[transition-state theory on rev-vdW-DF2//r²SCAN+rVV10] bare ruthenium(0001), reaction Ru(tmm)(CO)3 → Ru(tmm)(CO)3* (between the inhibitors; Ru(tmm)(CO)3 = tricarbonyl(trimethylenemethane)ruthenium) at a full inhibitor layer of isopropanol (bound by iPrOH → C3H7O* + ½ H2; 3.8 per nm²), at a gas pressure of 10 Pa, in a 1.57 nm² simulation cell (remark: not checked against measurements; from a constrained structure, not a true saddle; the top may be a constrained point on the way into the layer; with estimated vibrations): log10 of the rate constant from the adsorbed state in s⁻¹ at 250 °C = -0.2
[r²SCAN+rVV10 + SOC] free-standing 2H-phase MoS2 monolayer with one S atom replaced by CN (remark: such values missed their lab check): transition level ε(+/0) measured from the VBM = 0.60 eV, transition level ε(+/0) measured down from the CBM = 1.13 eV, ε(+1/0) vs. vacuum = -5.53 eV, transition level ε(0/-) measured from the VBM = 1.55 eV, transition level ε(0/-) measured down from the CBM = 0.18 eV, ε(0/-1) vs. vacuum = -4.58 eV
[CCSD(T)//ωB97X-D3(BJ)] the gas-phase dissociation CHFBrI → CHFBr + I (remark: not checked against measurements): energy required to break the bond at T = 0 K = 2.07 eV
[HSE] diamond-cubic Ge in Fd-3m, interstitial Mn: nearest-neighbour distance dNN of Mn (neighbour: Ge), charge +2 = 2.55 Å, nearest-neighbour distance dNN of Mn (neighbour: Ge), charge +1 = 2.48 Å
[harmonic transition-state theory on r²SCAN+rVV10//rev-vdW-DF2] reaction RuO* → Ru* + O* on Ru/Si-terminated CsCl-type RuSi(110) (remark: the same calculation in rev-vdW-DF2 missed its lab check on barriers): log₁₀ of the forward rate constant kf (s⁻¹) at 200 °C = 7.7, log₁₀ of the forward rate constant kf (s⁻¹) at 300 °C = 8.5, log₁₀ of the forward rate constant kf (s⁻¹) at 400 °C = 9.1, log10 of the backward rate constant in site⁻¹ s⁻¹ at 300 °C and unit coverages = 3.9
[transition-state theory on r²SCAN+rVV10] bare cobalt(0001), reaction [C5H14NSi]* + Ru(EtCp)2 → EtCp* + [C5H14NSi]Ru(EtCp)* (Ru(EtCp)2 = bis(ethylcyclopentadienyl)ruthenium) at a full inhibitor layer of (dimethylamino)trimethylsilane (bound by SiMe3(NMe2) → SiC5H14N* + ½ H2; 2.0 per nm²), less one molecule per cell,, at a gas pressure of 10 Pa, in a 1.47 nm² simulation cell (remark: not checked against measurements; from a constrained structure, not a true saddle; the final products' energy is unknown; with estimated vibrations): common logarithm of the net per-site reaction rate in s⁻¹ at 150 °C, competition from other reactions ignored = -34.8, common logarithm of the net per-site reaction rate in s⁻¹ at 250 °C, competition from other reactions ignored = -28.2, common logarithm of the net per-site reaction rate in s⁻¹ at 350 °C, competition from other reactions ignored = -23.8
[r²SCAN] glassy InGaZnO4, Ga atom (bonded to 4 O; 3.56 Å from the defect) at interstitial H (charge -1; as H on metal; nearest metals Zn at 1.7 Å, Zn at 1.7 Å, In at 2.6 Å, Ga at 3.3 Å and Zn at 3.3 Å) (remark: not checked against measurements; a learned potential made the glass; usually not the lowest form at this charge; without the cell's charged background, about 0.2 eV higher per unit of positive charge; with the core hole its sign may differ): Ga 1s XPS binding energy shift (initial-state approximation) referenced to the mean of all Ga sites in the defect-free film = -0.35 eV, initial-state gallium 1s core-electron binding energy minus that of the same atom without the defect = -0.04 eV
[HSE06-D3(BJ)//r²SCAN+rVV10] GaN (0001) growth surface, 2×2, with N adatoms and H surface coverage, neutral B atom on Ga's site, surface cell area 1.05 nm² (remark: r2SCAN+rVV10 missed its lab check): segregation energy from the fifth atomic layer to the top atomic layer (a covered site) (negative if favourable) = -0.69 eV, total-energy difference E3 − E5 for segregation from the fifth to the third atomic layer = -0.24 eV